DFT results

r²SCAN with semicore states run on InGaZnO4 (amorphous, low density, 5.24 g/cm³), In atom (bonded to 6 O at 2.09 to 2.33 Å), defect-free, quenched sample 5 (remark: such values missed their lab check, which had only other elements; a learned potential made the glass) finished: ¹¹⁵In C_Q = -242 MHz